DFT results

Formula; Case; Functional; Remark; Monolayer thickness (from the uncoated surface's top atom to the molecules', not counting H) [Å]
bare Pt(111); ordered monolayer of the sulfonic acid C10H5F17O3S (R-SO3H → RSO3* + ½ H2, R = 1H,1H,2H,2H-perfluorodecyl), 2.5 molecules per nm², 1 per cell; rev-vdW-DF2; this kind of calculation missed its lab check; 12.2